First-principles data

[r2SCAN and HSE06] CuCr₄VSe₈ (F4̄3m) (remark: signs depend on the cell's orientation): piezoelectric charge constant (d14) = 2.4 pC/N
[r2SCAN and HSE06] CrAsS (P2₁3) (remark: signs depend on the cell's orientation): piezoelectric charge constant (d14) = -2.1 pC/N
[DFT (r2SCAN)] ordered PtSe₀.₅S₀.₅ (P4̄m2) (remark: signs depend on the cell's orientation): piezoelectric charge constant (d15) = -5.8 pC/N, piezoelectric charge constant (d31) = 0.2 pC/N
[r2SCAN+U and HSE06] MgMo2O2(PO4)2 (P1) (remark: signs depend on the cell's orientation): piezoelectric charge constant (d21) = 0.5 pC/N, piezoelectric charge constant (d22) = 3.8 pC/N, piezoelectric charge constant (d23) = -1.6 pC/N, piezoelectric charge constant (d24) = -0.4 pC/N, piezoelectric charge constant (d25) = 2.0 pC/N, piezoelectric charge constant (d26) = 1.6 pC/N
[DFT (r2SCAN)] NaYP₂O₇ (sodium yttrium pyrophosphate) (P2₁) (remark: signs depend on the cell's orientation): piezoelectric charge constant (d14) = 11.6 pC/N, piezoelectric charge constant (d16) = -1.3 pC/N, piezoelectric charge constant (d21) = -2.4 pC/N, piezoelectric charge constant (d22) = -5.3 pC/N, piezoelectric charge constant (d23) = 7.2 pC/N, piezoelectric charge constant (d25) = 6.6 pC/N
[DFT (r2SCAN)] Mg₂InPN₄ (Pmn2₁) (remark: signs depend on the cell's orientation): piezoelectric charge constant (d15) = 5.4 pC/N, piezoelectric charge constant (d24) = 5.5 pC/N, piezoelectric charge constant (d31) = 2.8 pC/N, piezoelectric charge constant (d32) = 3.3 pC/N, piezoelectric charge constant (d33) = -6.1 pC/N
[r2SCAN+rVV10 and r2SCAN] BaAu₂SnSeS₃ (P1) (remark: signs depend on the cell's orientation): piezoelectric charge constant (d21) = 4.8 pC/N, piezoelectric charge constant (d22) = 0.7 pC/N, piezoelectric charge constant (d23) = -5.3 pC/N, piezoelectric charge constant (d24) = 6.0 pC/N, piezoelectric charge constant (d25) = 4.1 pC/N, piezoelectric charge constant (d26) = 2.8 pC/N
[DFT (r2SCAN)] LaNiBi (F4̄3m) (remark: signs depend on the cell's orientation): piezoelectric charge constant (d14) = 9.7 pC/N
[r2SCAN+rVV10 and r2SCAN] SrCuPS4 (I-4) (remark: signs depend on the cell's orientation): piezoelectric charge constant (d14) = -4.8 pC/N, piezoelectric charge constant (d15) = 1.0 pC/N, piezoelectric charge constant (d31) = -20.7 pC/N, piezoelectric charge constant (d36) = -86.2 pC/N
[r2SCAN+rVV10 and r2SCAN] ordered Cd₀.₇₅Zn₀.₂₅Te (I4̄2m) (remark: signs depend on the cell's orientation): piezoelectric charge constant (d14) = -3.2 pC/N, piezoelectric charge constant (d36) = -2.8 pC/N
[DFT (r2SCAN)] BaBi₂Ga₂O₇ (C2) (remark: signs depend on the cell's orientation): piezoelectric charge constant (d34) = 8.0 pC/N, piezoelectric charge constant (d36) = 3.1 pC/N
[r2SCAN and HSE06] Na6CoSe4 (P63mc) (remark: signs depend on the cell's orientation): piezoelectric charge constant (d15) = 8.6 pC/N, piezoelectric charge constant (d31) = 6.0 pC/N, piezoelectric charge constant (d33) = -16.0 pC/N
[r2SCAN+rVV10 and r2SCAN] Cu₃TaTe₂Se₂ (Cmm2) (remark: signs depend on the cell's orientation): piezoelectric charge constant (d15) = 4.5 pC/N, piezoelectric charge constant (d24) = -5.6 pC/N, piezoelectric charge constant (d31) = 0.8 pC/N, piezoelectric charge constant (d32) = -2.8 pC/N, piezoelectric charge constant (d33) = 0.2 pC/N
[r2SCAN+U and HSE06] CaMnSiO₄(OH) (P2₁2₁2₁) (remark: signs depend on the cell's orientation): piezoelectric charge constant (d14) = 1.0 pC/N, piezoelectric charge constant (d25) = -0.2 pC/N, piezoelectric charge constant (d36) = 1.8 pC/N
[DFT (r2SCAN)] Zn₂SiS₄ (I4̄2m) (remark: signs depend on the cell's orientation): piezoelectric charge constant (d14) = 2.5 pC/N, piezoelectric charge constant (d36) = 5.3 pC/N
[DFT (r2SCAN)] BaAgB₃S₆ (Cc) (remark: signs depend on the cell's orientation): piezoelectric charge constant (d11) = 4.1 pC/N, piezoelectric charge constant (d12) = -3.8 pC/N, piezoelectric charge constant (d13) = -1.4 pC/N, piezoelectric charge constant (d15) = -6.4 pC/N, piezoelectric charge constant (d24) = 4.4 pC/N, piezoelectric charge constant (d26) = -5.3 pC/N